{"formula": "K2ScInO4", "sg": "P-6m2, no. 187", "case": "biaxial ε∥ = +2%, (0001) plane", "xc": "HSE06+BSE", "index of refraction at 589 nm (excitons included)": 1.994}
{"formula": "CaGa4O7", "sg": "C2/c, no. 15", "xc": "HSE06+BSE", "index of refraction at 589 nm (excitons included)": 1.877}
{"formula": "CdSc2O4", "sg": "Fd-3m, no. 227", "case": "P = 4 GPa", "xc": "G0W0+BSE", "index of refraction at 589 nm (excitons included)": 2.102}
{"formula": "Sr2MgO2I2", "sg": "C2/m", "case": "-1% biaxial strain in the (001) plane", "xc": "HSE06+BSE", "index of refraction at 589 nm (excitons included)": 2.196}
{"formula": "GeFBr", "sg": "C2/m, no. 12", "xc": "HSE06+BSE", "index of refraction at 589 nm (excitons included)": 2.323}
{"formula": "Sr2PbH8", "sg": "C2/m, no. 12", "case": "lattice fixed to that of Sr2SnH8", "xc": "G0W0+BSE", "index of refraction at 589 nm (excitons included)": 2.241}
{"formula": "NaAlSe2", "sg": "I-42d, no. 122", "case": "uniaxial strain ε = -0.8% along [110]", "xc": "HSE06+BSE", "index of refraction at 589 nm (excitons included)": 2.442}
{"formula": "BaSrZr2O6", "sg": "R3m, no. 160", "case": "P = 10 GPa", "xc": "HSE06+BSE", "index of refraction at 589 nm (excitons included)": 2.203}
{"formula": "Ba3Y4O9", "sg": "R3, no. 146", "xc": "HSE06+BSE", "index of refraction at 589 nm (excitons included)": 2.087}
{"formula": "CaLu2O4", "sg": "Fd-3m, no. 227", "xc": "HSE06+BSE", "index of refraction at 589 nm (excitons included)": 1.993}
{"formula": "Ca4SiGeO8", "sg": "Cmmm, no. 65", "xc": "HSE06+BSE", "index of refraction at 589 nm (excitons included)": 1.971}
{"formula": "NaYO2", "sg": "I41/amd, no. 141", "xc": "HSE06+BSE", "index of refraction at 589 nm (excitons included)": 2.024}
{"formula": "GeTiO3", "sg": "P4mm", "case": "at 16 GPa", "xc": "HSE06+BSE", "index of refraction at 589 nm (excitons included)": 2.717}
{"formula": "Tl2NaLaF6", "sg": "I4/m, no. 87", "xc": "HSE06+BSE", "index of refraction at 589 nm (excitons included)": 1.896}
{"formula": "titanite-type CaGe2O5", "sg": "C2/c", "xc": "HSE06+BSE", "index of refraction at 589 nm (excitons included)": 1.944}
{"formula": "Ca2GeO4", "sg": "I4/mmm, no. 139", "case": "P = 16 GPa", "xc": "HSE06+BSE", "index of refraction at 589 nm (excitons included)": 1.927}
{"formula": "Cu3AgAl4O8", "sg": "R-3m, no. 166", "xc": "HSE06+BSE", "index of refraction at 589 nm (excitons included)": 2.440}
{"formula": "Ba2BiNbO6", "sg": "C2/m, no. 12", "xc": "HSE06+BSE", "index of refraction at 589 nm (excitons included)": 2.564}
{"formula": "zinc-blende GaN", "sg": "F-43m, no. 216", "measured": "refractive index 2.5 (zincblende, at 413 nm)", "xc": "HSE06+BSE", "index of refraction at 589 nm (excitons included)": 2.555}
{"formula": "Mg2AlSbN4", "sg": "Pmn21, no. 31", "xc": "G0W0+BSE", "index of refraction at 589 nm (excitons included)": 2.305}
{"formula": "KAt", "sg": "Fm-3m, no. 225", "xc": "HSE06+BSE", "index of refraction at 589 nm (excitons included)": 2.102}
{"formula": "SrCaF4", "sg": "P4/mmm, no. 123", "xc": "HSE06+BSE", "index of refraction at 589 nm (excitons included)": 1.527}
{"formula": "HfO2", "sg": "Pbcn", "case": "+1.5% uniaxial strain along [001]", "measured": "unstrained HfO2 (phase not stated): refractive index 1.95 (infrared)", "xc": "G0W0+BSE", "index of refraction at 589 nm (excitons included)": 2.143}
{"formula": "ilmenite-type MgGeO3", "case": "uniaxial strain ε = -1% along [1-100]", "measured": "unstrained MgGeO3 (phase not stated): refractive index 1.755 (at 589 nm, middle principal value)", "xc": "HSE06+BSE", "index of refraction at 589 nm (excitons included)": 1.896}
{"formula": "ScAgO2", "sg": "P3m1", "xc": "HSE06+BSE", "index of refraction at 589 nm (excitons included)": 2.376}
{"formula": "LaAgTiO4", "sg": "P4/nmm, no. 129", "case": "P = 12 GPa", "xc": "HSE06+BSE", "index of refraction at 589 nm (excitons included)": 2.293}
{"formula": "gamma-Si3N4", "sg": "Fd-3m, no. 227", "case": "uniaxial strain ε = -0.8% along [110]", "measured": "unstrained Si3N4 (amorphous): refractive index 2.05 (infrared)", "xc": "HSE06+BSE", "index of refraction at 589 nm (excitons included)": 2.260}
{"formula": "MgAl2O4", "sg": "Cmcm, no. 63", "case": "biaxial ε∥ = +1.2%, (001) plane", "measured": "unstrained MgAl2O4 (spinel, Fd-3m): refractive index 1.719 (ceramic, at 546 nm)", "xc": "HSE06+BSE", "index of refraction at 589 nm (excitons included)": 1.811}
{"formula": "2H-CuAlO2", "sg": "P63/mmc, no. 194", "case": "uniaxial strain ε = +0.8% along [11-20]", "xc": "G0W0+BSE", "index of refraction at 589 nm (excitons included)": 2.637}
{"formula": "Hf2SnGeO8", "sg": "I-4m2, no. 119", "case": "+2.25% [110]/[001] shear strain", "xc": "HSE06+BSE", "index of refraction at 589 nm (excitons included)": 2.131}
{"formula": "GeSiO4", "sg": "I41md", "case": "+3% biaxial strain in the (001) plane", "xc": "G0W0+BSE", "index of refraction at 589 nm (excitons included)": 1.875}
{"formula": "Al2SSe2", "sg": "I41md, no. 109", "xc": "HSE06+BSE", "index of refraction at 589 nm (excitons included)": 2.362}